{"formula": "amorphous In-Ga-Zn-O (In:Ga:Zn = 3:1:1)", "case": "O atom (neighbours In at 2.10 Å (which has 5 O), In at 2.12 Å (5 O), In at 2.16 Å (6 O)), defect-free, quenched sample 8, 1 eV broadening, energy scale calibrated to ZnO's measured peak", "xc": "r²SCAN with a full core hole", "remark": "such values missed their lab check; a learned potential made the glass", "energy of the 5th of 5 peaks in the oxygen K-edge X-ray absorption spectrum [eV]": 542.6}
{"formula": "amorphous form of In2O3", "case": "O atom (neighbours In at 2.00 Å (which has 4 O), In at 2.13 Å (6 O), In at 2.14 Å (6 O); 2.74 Å from the defect) at an O vacancy (charge +2; the missing O was bonded to 4 In; nearest metals In at 2.3 Å, In at 2.5 Å, In at 2.5 Å, In at 2.7 Å and In at 3.7 Å), 1 eV broadening, energy scale calibrated to ZnO's measured peak", "xc": "LAK with a full core hole on r²SCAN geometries", "remark": "such values missed their lab check; a learned potential made the glass", "energy of the 5th of 5 peaks in the oxygen K-edge X-ray absorption spectrum [eV]": 546.8}
{"formula": "amorphous oxide of In and Zn in the atomic ratio 1:5", "case": "O atom (neighbours Zn at 1.96 Å (which has 4 O), Zn at 1.98 Å (4 O), Zn at 2.13 Å (4 O), In at 2.17 Å (5 O); 2.84 Å from the defect) at an O vacancy (charge 0; the missing O was bonded to 4 Zn; nearest metals Zn at 1.7 Å, Zn at 1.9 Å, Zn at 2.1 Å, Zn at 2.8 Å and Zn at 2.9 Å), 1 eV broadening, energy scale calibrated to ZnO's measured peak", "xc": "r²SCAN with a full core hole", "remark": "such values missed their lab check; a learned potential made the glass; it may ionize in a larger cell", "energy of the 5th of 5 peaks in the oxygen K-edge X-ray absorption spectrum [eV]": 547.2}
{"formula": "amorphous In-Ga-Zn-O (In:Ga:Zn = 2:1:3)", "case": "O atom (neighbours Ga at 1.88 Å (which has 4 O), In at 2.18 Å (5 O), In at 2.25 Å (4 O), In at 2.34 Å (5 O); 2.6 Å from the defect) at an O vacancy (charge 0; the missing O was bonded to 3 In; nearest metals In at 1.9 Å, In at 2.0 Å, In at 2.6 Å, Ga at 2.7 Å and Ga at 3.2 Å), 1 eV broadening, energy scale calibrated to ZnO's measured peak", "xc": "r²SCAN with half a core hole", "remark": "such values missed their lab check; a learned potential made the glass", "energy of the 5th of 5 peaks in the oxygen K-edge X-ray absorption spectrum [eV]": 545.4}